Computed values

Crystal & Space group & Case & Theory & Remark & Result \\
\hline
hexagonal Zr5InPb3 & P6_3/mcm & r2SCAN structure & PBEsol & - & ballistic conductance per unit area across the (0001) plane 0.429 ×10¹⁵ S/m²; ballistic conductance per unit area across the (10-10) plane 0.217 ×10¹⁵ S/m²; ballistic conductance per unit area across the (11-20) plane 0.219 ×10¹⁵ S/m²; ballistic conductance per unit area across the (10-11) plane 0.379 ×10¹⁵ S/m² \\
Ru(EtCp)2 adsorbed on bare Ta(110) & - & coverage 0.81 per nm², intact & vdW-DF2 & the same calculation in r2SCAN+rVV10 missed its lab check; partly dissociated, with a bond stretched by over 18%; at best metastable, as a reacted form is lower in r2SCAN+rVV10 & adsorption energy, defined as E(adsorbate/surface) − E(surface) − E(free adsorbate) -1.66 eV \\
perovskite cell of 8 SrTiO3 units with 4 of its strontium atoms replaced by barium & - & one quasi-random cell, (001) film at -1% biaxial strain, space group P42mc, pseudocubic axes a ≤ b & PBEsol & the same calculation in r2SCAN+rVV10 missed its lab check; for one orientation of the dopants; the cell is polar, so this may be a frozen ferroelectric's response; r2SCAN+rVV10 missed a lab check of how strain shifts anatase's soft mode; omits the quantum motion that keeps real SrTiO3 non-polar & soft-mode frequency along the a axis 70 cm⁻¹; soft-mode frequency along the b axis 70 cm⁻¹; soft-mode frequency ωs in the c direction 154 cm⁻¹; soft-mode share of the a-axis lattice permittivity 0.95; relative contribution of the soft mode to the lattice dielectric constant along b 0.95; proportion of the ionic dielectric response along c arising from the soft phonon 0.31 \\
gas-phase reaction Hf(CH3)2Cp2 + HOSiH2OSiH2OH → Hf(OSiH2OSiH2OH)(CH3)Cp2 + CH4 & - & second reactant: a molecular model of a pair of neighbouring silanols; surface modeled: silica & r2SCAN-D4//ωB97X-D3(BJ) & not checked against measurements & ΔH of reaction at 298 K -209.1 kJ/mol \\
Pca2_1 ZrO2 (101) slab in vacuum (4 cation layers) & - & polar axis c, with 3 H2O taken up on each face and 1 × (H⁺ taken off on the positive face and H⁺ added on the negative face) per 37 Å² cell & HSE06 on r2SCAN+rVV10 geometries & not checked against measurements; sensitive to the arrangement of H & vacuum level step across the film (positive-polarization side minus negative-polarization side) -0.33 eV; Δ(E_vac − E_VBM) relative to the bare film (bulk VBM, mean of the two faces) -0.59 eV \\
adsorbed SiH4 on clean In0.5Ga0.5As(110) & - & coverage 0.69 per nm², intact & r2SCAN+rVV10 & the alloy is an ordered stand-in & shortest H-In bond length between adsorbate and surface 2.38 Å; largest-magnitude change in Si-H bond length on adsorption (signed) 0.022 Å \\
H-covered Si(111) with one adatom bound to each topmost Si & - & etch step (*Si)SiI3 → *SiI + SiI2(g) (SiI2 leaving), 1.15 nm² cell & r2SCAN+rVV10 & - & interatomic distance between the newly bonded Si and I atoms in the product 2.48 Å \\
(001)-oriented polar orthorhombic Hf0.5Zr0.5O2 (space group Pca2_1) between short-circuited titanium-terminated TiB2(0001) electrodes & - & 8 cation planes thick, ordered alloy, AlB2-type TiB2 strained to fit the film, abrupt single-domain model, polarization counted from cubic fluorite, planes counted from the interface that the polarization points away from & r2SCAN+rVV10 & not checked against measurements & plane-resolved DOS at E = EF in cation plane no. 1 0.13 per eV per cation; plane-resolved DOS at E = EF in cation plane no. 2 0.011 per eV per cation; plane-resolved DOS at E = EF in cation plane no. 3 0.0017 per eV per cation; plane-resolved DOS at E = EF in cation plane no. 4 0.0025 per eV per cation; plane-resolved DOS at E = EF in cation plane no. 5 0.015 per eV per cation; plane-resolved DOS at E = EF in cation plane no. 6 0.16 per eV per cation \\
gas-phase reaction e + InOCl → InO + Cl⁺ + 2e & - & - & ωB97M-V//ωB97X-D3(BJ) & not checked against measurements & thermodynamic threshold energy at 0 K 16.09 eV \\
reaction Al(iPr-amd)(C2H5)2* → Al(iPr-amd)(C2H5)* + C2H5* on Al/Co-terminated CoAl(110) & - & iPr-amd: N,N'-diisopropylacetamidinate & r2SCAN+rVV10//rev-vdW-DF2 & this method puts whole depositions too far uphill; the slab's lower magnetic state isn't used & surface reaction energy ΔE, each adsorbate in its own cell -0.93 eV \\
alpha-Al2O3 & R-3c & interstitial Fe, charge +3, spin 1/2, about Ci symmetry, nucleus: Fe with 6 O at 1.88 to 1.89 Å and 2 Al at 2.27 Å, part of the defect and with the most spin & HSE06 & transition-metal guests' couplings missed their lab check; the orbital term is left out, and may be large & ⁵⁷Fe principal HFCC (least of the three by magnitude) -17.0 MHz; principal component of the ⁵⁷Fe hyperfine tensor (second largest in magnitude) 18.1 MHz; principal ⁵⁷Fe hyperfine coupling constant of largest magnitude -43.8 MHz; core polarisation contribution to the ⁵⁷Fe Fermi contact coupling -32.3 MHz \\
gas-phase dissociation SiF4(NMe3) → SiF3(NMe3) + F & - & - & r2SCAN-D4//ωB97X-D3(BJ) & not checked against measurements & BDE at 0 K 6.60 eV \\
a shorted capacitor of wurtzite AlN (0001) between Al(111) electrodes & - & 8 cation planes thick, fcc Al strained to fit the film, abrupt single-domain model, planes counted from the interface that the polarization points away from & r2SCAN+rVV10 & not checked against measurements; an electrode reconstructed & layer-resolved out-of-plane cation–anion polar shift (cation layer 7) 0.59 Å; layer-resolved out-of-plane cation–anion polar shift (cation layer 8) 0.62 Å \\
amorphous Ga2O3 & - & O atom (bonded to 3 Ga at 1.84 to 1.93 Å), defect-free, quenched sample 3 & LAK on r2SCAN geometries & such values missed their lab check; a learned potential made the glass & ¹⁷O quadrupole coupling constant (C_Q) 4.84 MHz \\
O interstitial in a TiN(001)/amorphous SiO2/TiN(001) stack with 1.7 additional O per nm² & - & 6.3 Å from the electrode's outer plane at interface 1, in the amorphous SiO2, 8.6×10¹³ per cm² & r²SCAN & one site in one model; a lone defect's would differ; only one void was searched; not checked against measurements & E_f at the electrode's EF (O2 molecule reference) 0.56 eV \\
quartz (silica) & P3_221 & point defect Be_Si, in its lowest form at each charge & DD-r2SCAN & the spin is unsure; depends on the cell's size; not checked against measurements & V_rel (q = 0) 9.6 Å3; slope of the defect formation energy versus biaxial strain in the (001) plane (tensile positive) for charge state 0 -91 meV/%; strain derivative of the defect formation energy for uniaxial stress along [100] (tensile strain positive), charge state 0, minimum over defect orientations -67 meV/%; strain sensitivity of the defect formation energy under [100] uniaxial tensile stress, signed maximum over orientations (q = 0) 11 meV/% \\
an extra Ca atom in amorphous SiO2 & - & Fermi level at mid-gap & DD-PBE0 on r2SCAN geometries & not checked against measurements; a learned potential made the glass & most stable charge state 2 e \\
Pca2_1 Hf0.5Zr0.5O2 (001) slab in vacuum (8 cation layers) & - & polar axis c, Hf and Zr in alternate planes, 1×2 cell, with 1 × (O²⁻ added on the positive face and O²⁻ taken off on the negative face) per 53 Å² cell & r2SCAN+rVV10 & not checked against measurements & cation sublattice layer spacing L1–L2 (L1 at the positive face of the polarization P) 2.562 Å; cation sublattice layer spacing L2–L3 (L1 at the positive face of the polarization P) 2.497 Å; cation sublattice layer spacing L3–L4 (L1 at the positive face of the polarization P) 2.502 Å; cation sublattice layer spacing L4–L5 (L1 at the positive face of the polarization P) 2.526 Å; cation sublattice layer spacing L5–L6 (L1 at the positive face of the polarization P) 2.524 Å; cation sublattice layer spacing L6–L7 (L1 at the positive face of the polarization P) 2.543 Å \\
the aqueous cleavage of the Si-Ge bond of Si(GeH3)(OH)2-GeH3 (a cluster model of SiGe) by NH2O⁻ & - & 3 further explicit waters, etchant at 1 mol/L, associative path & ωB97M-V/C-PCM//B3LYP-D4 & this method missed its lab check; the change with temperature is unreliable; ωB97M-V's barriers for Ge and SiGe are far above those from measured etch rates & log10 of the pseudo-first-order Eyring rate constant per bond in s⁻¹ at 80 °C and 1 mol/L etchant 6.0 \\
A15 V3Al & - & - & rev-vdW-DF2 & has imaginary modes & ΔHf(298 K), harmonic approximation -0.123 eV atom⁻¹ \\
zinc-blende Si0.5Ge0.5 & - & point defect H_i, an ordered alloy, charge -1, C3v symmetry & PBEsol at r2SCAN's lattice & - & bond length r(H–Si) at the defect centre (64-site cell, one-point Brillouin-zone sampling) 1.636 Å \\
fluorinated m-HfO2(-111) with 18.3 F/nm² & - & top Hf atom (originally bonded to already come out onto the surface, 6.3 Å from its site, and has 6 F) carrying 2 CH3COO (the surface has 2 F fewer), in a rebuilt form of the surface, 1.31 nm² cell & r2SCAN+rVV10 & crowded by its periodic images; the surface has many rebuilt forms, and lower ones may exist; the surface is metastable, as it has a lower form & atoms-in-molecules (AIM) Bader charge of Hf 2.84 e; total ligand charge by Bader partitioning -1.27 e; outward relaxation of the Hf atom 0.05 Å; shortest Hf-surface bond distance, d_min 2.18 Å; remaining back-bond count of the Hf atom to the surface 2 \\
diamond-cubic germanium & - & point defect Ti_i & r²SCAN & - & nearest-neighbor Ti-Ge distance (charge state +2) 2.56 Å; nearest-neighbor Ti-Ge distance (charge state +1) 2.56 Å \\
freestanding 1T-SnS2 monolayer with one Y adatom & - & - & rev-vdW-DF2 & depends on the cell's size; not checked against measurements & neutral formation energy referenced to hcp Y -2.05 eV \\